With rev-vdW-DF2, we obtain for the reaction Zn(C2H5)(acac)* → Zn(acac)* + C2H5* on Cu(111) (acac: acetylacetonate) a breaking Zn-C bond distance at the TS of 2.73 Å, a magnitude of the TS imaginary frequency with the slab atoms held fixed of 77 cm^-1, a net atomic Bader charges summed over the adsorbate in the transition state of -0.07 e and a ΔZPE‡ (forward) of 0.00 eV.

Calculations on gaseous tBuBr⁺ (doublet, in loosely held pieces, cation of: tert-butyl bromide) with ωB97X-D3(BJ) yield a minimum interatomic separation between C and H of 1.098 Å, a shortest C-C distance of 1.471 Å and a minimum interatomic separation between C and Br of 3.045 Å.

With r2SCAN, we obtain for an O atom (bonded to 3 In and 1 Zn; 2.89 Å from the defect) at interstitial H (charge -1; as H on metal; nearest metals In at 1.8 Å, In at 2.5 Å, In at 2.9 Å, Zn at 3.3 Å and Zn at 3.5 Å) in amorphous In-Ga-Zn-O (In:Ga:Zn = 4:1:1) (remark: not checked against measurements; a learned potential made the glass; usually not the lowest form at this charge; includes a lasting rearrangement of the glass; without the cell's charged background, about 0.2 eV higher per unit of positive charge; with the core hole its sign may differ) an O 1s XPS binding energy shift (initial-state approximation) referenced to the mean of all O sites in the defect-free film of 0.17 eV and an O 1s binding energy shift in the initial-state approximation, relative to the same atom without the defect of 0.00 eV.

With r2SCAN, we obtain for an In atom (neighbours O at 2.04, 2.09, 2.12, 2.14 and 2.31 Å; nearest metal Zn at 2.92 Å; 4.61 Å from the defect) at an O vacancy (charge +1; the missing O was bonded to 2 Ga and 1 Zn; nearest metals Ga at 1.7 Å, Ga at 2.2 Å, Ga at 3.1 Å, Zn at 3.3 Å and Zn at 3.4 Å) in amorphous In-Ga-Zn-O (In:Ga:Zn = 1:1:2) (remark: not checked against measurements; a learned potential made the glass; this method's Ga and In couplings were 30 to 70% too small in two measured radicals; the isotropic part lacks core polarization; this form is never the stable one in HSE06) a ¹¹⁵In isotropic hyperfine coupling constant of 187 MHz, a ¹¹⁵In A-tensor principal value (smallest by absolute value) of 184 MHz, a ¹¹⁵In hyperfine coupling tensor principal component (intermediate in magnitude) of 185 MHz and a ¹¹⁵In hyperfine coupling tensor principal component (largest in magnitude) of 193 MHz.